## Ca3Bi2Sb [P63/mcm], (10-10) slab, 14.3 Å film
DFT (PBEsol) results
remark: doubtful
E_vac − EF: 3.8 eV

## Ni2AuIn [P6mm], (10-10) surface, 14.6 Å film
r2SCAN meta-GGA results
E_vac − EF: 4.5 eV

## Mg14YSn [Amm2], Cd substituting for Mg (site 4 of 7), 1 in 42
MACE-MPA-0 (machine-learned potential) results
substitution energy E_sub: -0.3 eV

## MgAg3Ga3 [R-3], point defect V_Ag^{0}, 28-atom cell, from the pure elements
DFT (PBEsol) results
defect formation energy: 0.5 eV

## Cs4MgAsP [R3m]
r2SCANh results
volume: 48 Å3/atom

## CaSc2In9 [P4/mmm], neutral In vacancy (site 2 of 4), 24-atom cell
HISS results
remark: doubtful
electronic density of states near the Fermi level (within about 0.4 eV): 0.405 states/eV per atom

## D011 NiAl3, point defect Sn_Ni, 1 in 8
r2SCAN meta-GGA results
remark: doubtful
substitution energy E_sub: 3.9 eV

## TiMnTe4 [P-3m1], point defect V_Ti^{0}, 24-atom cell
HISS results
net μ_spin per cell: 11.33 μ_B
maximum local spin moment: 4.131 μ_B

## Na3NbSe4 [I-43m], (001) slab, 7.4 Å film
AM05 results
conduction band minimum below the vacuum level: 4.1 eV

## Hf3CrAl2C2 [P3m1], point defect V_Al^{0} (12-fold site), 32-atom cell
mBEEF results
electronic density of states near the Fermi level (within about 0.4 eV): 0.373 states/eV per atom
spin polarization P close to the Fermi level: -12.68 %
net μ_spin per cell: 7.176 μ_B
maximum local spin moment: 2.469 μ_B

## TiRu4Al3 [I4/mmm], Pt substituting for Ru, 1 in 16
r2SCAN meta-GGA results
electronic density of states near the Fermi level (within about 0.4 eV): 0.592 states/eV per atom

## TaMoB [Cmcm]
SevenNet-0 (machine-learned potential) results
lowest optical phonon frequency at Γ (imaginary shown as negative): -129.5 cm⁻¹

## Sr2Mg3CdSb2Bi2 [Cm]
PET-OMat-S (machine-learned potential) results
transverse elastic wave velocity in the polycrystal: 1.940 km/s
ΘD (elastic): 202.5 K

## CoPtGe4 [R-3m], (11-20) slab, 6.1 Å film
BEEF-vdW results
remark: doubtful: it includes the strain energy of another functional's geometry
E_surf: 0.9 J m-2

## Ta2Ru [Fmmm]
DFT (PBEsol) results
volume: 16 Å3/atom

## Heusler TiPd2In, (110) slab, 11.2 Å film
DFT (PBEsol) results
E_surf: 1.5 J m-2

## VPt3 [Pm-3m]
DFT-LDA results
electronic density of states near the Fermi level (within about 0.4 eV): 1.046 states/eV per atom
spin polarization P close to the Fermi level: 67.72 %
maximum local spin moment: 1.472 μ_B
observed: VPt3 (phase not stated): ordered moment = 1 μB (for V, 1.7 K, atomically ordered)

## PtCu3 [Pm-3m], Ti substituting for Pt, 1 in 8
r2SCAN meta-GGA results
electronic density of states near the Fermi level (within about 0.4 eV): 0.435 states/eV per atom

## La3In5 [Cmcm]
r2SCAN meta-GGA results
cell length a: 10.44 Å
unit-cell parameter b: 8.492 Å
lattice constant c: 10.68 Å

## Ca2CuO3 [Immm], point defect Ge_Cu, 1 in 5
r2SCAN+D3(BJ) results
electronic density of states near the Fermi level (within about 0.4 eV): 0.168 states/eV per atom

## Rb2MgClBr3 [Immm]
HSE06 hybrid DFT results
formation energy per atom: -1.9 eV atom⁻¹

## ZrAg5 [P4/mmm], (110) surface, 6.2 Å film
HISS results
electronic density of states near the Fermi level (within about 0.2 eV): 0.375 states/eV per atom

## NiTe [R3m], 2D sheet, 1 layer
HSE06+D3(BJ) results
E_vac − EF: 5.1 eV

## Y6In2CO [Fm-3m]
vdW-DF3-opt1 results
electronic density of states near the Fermi level (within about 0.4 eV): 0.415 states/eV per atom